AlSr₂H₄I₃ (No. 4)
functional: r2SCAN+rVV10
E_form: -1.00 eV per atom

PtRh₂Re (No. 99)
functional: DFT-r2SCAN
E_form: -0.07 eV per atom